First-principles data

At the HISS level, Ti₄TaW₃Al₂ (space group P4mm) shows a DOS within ~0.2 eV of EF of 0.482 states/eV per atom.

At the DFT-LDA level, TiBiSe₂ (space group P-6m2) (remark: doubtful) shows a DOS within ~0.2 eV of EF of 0.692 states/eV per atom.

According to hybrid DFT (HSE06), CuNb₂S₅O (space group P1) (+4.5% uniaxial deformation along [010]) has a DOS within ~0.2 eV of EF of 0.218 states/eV per atom, a strain energy of 6.491 meV per atom and a uniaxial stress (+ tensile, − compressive) of 2.116 GPa.

According to DFT-LDA, AgCuSn₂ (space group P4/mmm) has a DOS within ~0.2 eV of EF of 0.333 states/eV per atom and a Fermi velocity averaged over the Fermi surface of 10.15 10⁵ m/s.

According to DFT (PBEsol), SrLa₂Ga₃ (space group P4/mmm) has a DOS within ~0.2 eV of EF of 0.717 states/eV per atom, a Hill-averaged shear modulus GH of 25.99 GPa, an isotropic Young's modulus in the Voigt–Reuss–Hill (VRH) scheme of 65.97 GPa, an elastic stiffness constant C11 of 67.84 GPa, an elastic stiffness constant C12 of 34.89 GPa and an elastic stiffness constant C13 of 39.04 GPa.

At the HSE12s level, AlB2-type scandium diboride (+1.6% (0001) biaxial strain, out-of-plane dimension fixed) shows a DOS within ~0.2 eV of EF of 0.224 states/eV per atom, a Fermi velocity averaged over the Fermi surface of 7.292 10⁵ m/s, a strain energy of 9.147 meV per atom and a mean in-plane stress σ∥ (positive = tensile) of 8.915 GPa.

At the HSE12s level, Ag (space group Fm-3m) (-1% uniaxial strain along [110]) shows a DOS within ~0.2 eV of EF of 0.233 states/eV per atom and a Fermi velocity averaged over the Fermi surface of 16.20 10⁵ m/s.

At the HISS level, SrAg2PbS4 (space group I-42m) (remark: doubtful: the cells may differ in a second way, such as a distortion that only some of them made, so their differences needn't come from the stated change) shows a DOS within ~0.2 eV of EF of 0.223 states/eV per atom.